First-principles data

* MnSi2 (P4/mmm): PBEsol+DMFT computed band gap 0.00 eV
* Sr2BaCaMg2P2As2 (No. 8): GGA-PBEsol electron effective mass 0.37 electron masses
* Ca2ZrTiO6 (C2/m), on the lattice of Sr2ZrTiO6: r2SCAN meta-GGA mean distance to the nearest neighbour 2.095 Å, mean distance from the Ca site to its 5 nearest neighbours 2.478 Å
* MgGeSe3 (No. 148): GGA-PBEsol (remark: without LO-TO splitting) highest zone-center phonon 261 cm⁻¹
* PbSnSe2 (No. 123), biaxial ε_∥ = +0.8%, (001) plane: r2SCAN+SOC volume 28.6 Å³ per atom
* Cs3Sc2AlSb3H3 (No. 146): DFT-LDA volume 29.3 Å³ per atom
* NbTiCN (No. 160): r2SCAN+rVV10 computed band gap 0.00 eV
* Mo2WRu3Ni6 (No. 12): r2SCAN meta-GGA volume 12.4 Å³ per atom
* Ti2Ru2C3 (No. 12): HISS volume 11.0 Å³ per atom
* WMoTiC3 (No. 174): GGA-PBEsol lowest optical phonon at the zone centre (negative if imaginary) 167.1 cm⁻¹
* Hf2AsP (No. 160): MACE-MPA-0 (machine-learned potential) volume 18.8 Å³ per atom
* Ca3GaO (Pm-3m): DFT-LDA formation energy -1.57 eV per atom
* InNbF6 (No. 225): GGA-PBEsol hole mass (harmonic mean over directions) 1.016 m_e, shear modulus (Hill average) 3.34 GPa, Young's modulus (Hill average) 9.35 GPa, elastic constant C11 34.27 GPa, elastic constant C12 6.59 GPa
* Ca2Zn (No. 140): GGA-PBEsol (remark: doubtful) density of states within about 0.4 eV of the Fermi level 0.917 states/eV per atom
* HfTi2GeC4 (No. 156): DFT-LDA computed band gap 0.74 eV
* aluminum vanadate (No. 63), same cell size and shape as ScVO4: GGA-PBEsol (remark: without LO-TO splitting) highest zone-center phonon 930 cm⁻¹